Simulation summary

According to r2SCAN+rVV10 with HSE06 band edges, LiNbO₂(0001) deposited on rhombohedral Ga₂O₃(0001) has a valence-band offset (film minus the substrate) of 3.30 eV and a conduction-band offset (film minus the substrate) of 1.02 eV.

At the r2SCAN+rVV10 with HSE06 band edges level, BaCu₂O₂(112) deposited on SiB₃(010) shows a valence-band offset (film minus the substrate) of -0.519 eV and a conduction-band offset (film minus the substrate) of -0.124 eV.

At the r2SCAN+rVV10 with HSE06 band edges level, RbO(001) deposited on CaZrO₃(010), lattice match 2 shows a valence-band offset (film minus the substrate) of 4.77 eV and a conduction-band offset (film minus the substrate) of 2.63 eV.

According to r2SCAN+rVV10 with HSE06 band edges, Fm-3m Mg2Sn(110) on Pm-3m BaSnO3(110), fit 2 has a valence-band offset (film minus the substrate) of 3.64 eV and a conduction-band offset (film minus the substrate) of 1.10 eV.

According to r2SCAN+rVV10 with HSE06 band edges, BaTe₂(112) deposited on SiO₂(100) [P4₁2₁2] has a valence-band offset (film minus the substrate) of 3.98 eV and a conduction-band offset (film minus the substrate) of -2.50 eV.

According to r2SCAN+rVV10 with HSE06 band edges, F-43m CdS(110) on I-42d CdSnAs2(110) has a valence-band offset (film minus the substrate) of -1.35 eV and a conduction-band offset (film minus the substrate) of 0.573 eV.

According to r2SCAN+rVV10 with HSE06 band edges, Na₂PtO₂(001) deposited on CuInS₂(110) has a valence-band offset (film minus the substrate) of 0.599 eV and a conduction-band offset (film minus the substrate) of 2.60 eV.

At the r2SCAN+rVV10 with HSE06 band edges level, F-43m AlSb(100) on Fm-3m AgBr(100) shows a valence-band offset (film minus the substrate) of 0.779 eV and a conduction-band offset (film minus the substrate) of 0.389 eV.

At the r2SCAN+rVV10 with HSE06 band edges level, SrMoO₄(112) deposited on Ca₄Sb₂O(001) shows a valence-band offset (film minus the substrate) of -4.15 eV and a conduction-band offset (film minus the substrate) of -0.335 eV.

According to r2SCAN+rVV10 with HSE06 band edges, RbErO₂(0001) deposited on ZnRh₂O₄(111) (remark: 4f levels left out) has a valence-band offset (film minus the substrate) of 0.0335 eV and a conduction-band offset (film minus the substrate) of 2.19 eV.

According to r2SCAN+rVV10 with HSE06 band edges, CaSe(100) deposited on Ba₂CaWO₆(001) has a valence-band offset (film minus the substrate) of 2.28 eV and a conduction-band offset (film minus the substrate) of 0.883 eV.

At the r2SCAN+rVV10 with HSE06 band edges level, BeSe(111)A deposited on hexagonal Si₃N₄(0001) shows a valence-band offset (film minus the substrate) of -0.306 eV and a conduction-band offset (film minus the substrate) of -2.76 eV.

At the r2SCAN+rVV10 with HSE06 band edges level, Cu₂ZnGeSe₄(101) deposited on WS₂(0001) shows a valence-band offset (film minus the substrate) of -0.284 eV and a conduction-band offset (film minus the substrate) of -0.993 eV.

According to r2SCAN+rVV10 with HSE06 band edges, rhombohedral InSe(0001) deposited on CsGeI₃(11-20) has a valence-band offset (film minus the substrate) of -0.400 eV and a conduction-band offset (film minus the substrate) of -0.344 eV.

At the r2SCAN+rVV10 with HSE06 band edges level, GaGeTe(0001) deposited on Bi₄O₇(010) shows a valence-band offset (film minus the substrate) of 0.416 eV and a conduction-band offset (film minus the substrate) of -0.871 eV.

At the r2SCAN+rVV10 with HSE06 band edges level, NaF(100) deposited on Ca₃AsN(100) shows a valence-band offset (film minus the substrate) of -6.92 eV and a conduction-band offset (film minus the substrate) of 0.282 eV.

At the r2SCAN+rVV10 with HSE06 band edges level, triclinic HfZrO₄(001) [baddeleyite (001)] deposited on YTaO₄(001) shows a valence-band offset (film minus the substrate) of 0.405 eV and a conduction-band offset (film minus the substrate) of 0.141 eV.

According to r2SCAN+rVV10 with HSE06 band edges, I4/mmm Ba2ZrS4(001) on F-43m InP(110) has a valence-band offset (film minus the substrate) of -0.753 eV and a conduction-band offset (film minus the substrate) of -0.773 eV.

According to r2SCAN+rVV10 with HSE06 band edges, R-3m BaNiF6(10-10) on P63mc CdSe(11-20) has a valence-band offset (film minus the substrate) of -3.06 eV and a conduction-band offset (film minus the substrate) of -0.534 eV.

According to r2SCAN+rVV10 with HSE06 band edges, OsP₂(101) deposited on hexagonal CuAlO₂(10-10) has a valence-band offset (film minus the substrate) of 1.74 eV and a conduction-band offset (film minus the substrate) of -0.387 eV.

According to r2SCAN+rVV10 with HSE06 band edges, La₂O₂S(0001) deposited on GaAs(111)A, lattice match 2 has a valence-band offset (film minus the substrate) of -2.62 eV and a conduction-band offset (film minus the substrate) of 0.162 eV.

At the r2SCAN+rVV10 with HSE06 band edges level, Pb₃O₄(110) deposited on Cs₂PtCl₆(111) shows a valence-band offset (film minus the substrate) of 1.78 eV and a conduction-band offset (film minus the substrate) of 0.366 eV.

According to r2SCAN+rVV10 with HSE06 band edges, CaF₂(111) deposited on BaCu₂S₂(101) has a valence-band offset (film minus the substrate) of -5.48 eV and a conduction-band offset (film minus the substrate) of 1.98 eV.

According to r2SCAN+rVV10 with HSE06 band edges, CsBr(110) deposited on Cu₂O(110), lattice match 2 has a valence-band offset (film minus the substrate) of -2.22 eV and a conduction-band offset (film minus the substrate) of 1.40 eV.

At the r2SCAN+rVV10 with HSE06 band edges level, R-3m Ca2Pt3O8(0001) on F-43m SiC(111)B shows a valence-band offset (film minus the substrate) of -2.07 eV and a conduction-band offset (film minus the substrate) of -1.34 eV.

At the r2SCAN+rVV10 with HSE06 band edges level, SrN₂O₆(110) deposited on CuInS₂(110) shows a valence-band offset (film minus the substrate) of -3.85 eV and a conduction-band offset (film minus the substrate) of 0.748 eV.

According to r2SCAN+rVV10 with HSE06 band edges, KLuS₂(10-14) deposited on PbSe(110), lattice match 2 has a valence-band offset (film minus the substrate) of -1.27 eV and a conduction-band offset (film minus the substrate) of 1.70 eV.

At the r2SCAN+rVV10 with HSE06 band edges level, Th₂N₂Te(101) deposited on In₄Sn₃O₁₂(001) shows a valence-band offset (film minus the substrate) of 2.88 eV and a conduction-band offset (film minus the substrate) of 2.15 eV.

At the r2SCAN+rVV10 with HSE06 band edges level, BaHCl(001) deposited on Ge(100) shows a valence-band offset (film minus the substrate) of -2.66 eV and a conduction-band offset (film minus the substrate) of 1.10 eV.

At the r2SCAN+rVV10 with HSE06 band edges level, BaTiF₆(10-10) deposited on SnTe(100) shows a valence-band offset (film minus the substrate) of -6.35 eV and a conduction-band offset (film minus the substrate) of 0.0371 eV.

According to r2SCAN+rVV10 with HSE06 band edges, RbF(100) deposited on ZnIn₂Te₄(100) has a valence-band offset (film minus the substrate) of -2.19 eV and a conduction-band offset (film minus the substrate) of 4.11 eV.

According to r2SCAN+rVV10 with HSE06 band edges, Na₂O(111) deposited on ZnO(0001)A has a valence-band offset (film minus the substrate) of -0.00904 eV and a conduction-band offset (film minus the substrate) of 1.06 eV.